Calculated properties

formula & space group & case & method & result \\
\hline
cristobalite-like germanium diselenide & I-42d & point defect Ir_{Ge} & r2SCAN+rVV10 & iridium Bader net charge at a total defect charge of +1 0.22 e; iridium Bader net charge at a total defect charge of 0 0.21 e; iridium Bader net charge at a total defect charge of -1 0.23 e; iridium Bader net charge at a total defect charge of -2 0.23 e; iridium Bader net charge at a total defect charge of -3 0.20 e \\
cubic zinc sulfide & - & point defect Ir_{Zn} & r2SCAN & iridium Bader net charge at a total defect charge of +2 0.62 e; iridium Bader net charge at a total defect charge of 0 0.46 e; iridium Bader net charge at a total defect charge of -1 0.20 e; iridium Bader net charge at a total defect charge of -2 -0.04 e \\